Calculations on WV2MoO10 in P-4 (-1% uniaxial strain along [100]) with DFT (r2SCAN) yield a computed band-gap energy of 0.8 eV.